Computed values

When CeNiScSe₃ (Cmcm) is calculated with r²SCAN, the N(E_F) is 0.030 per eV per atom.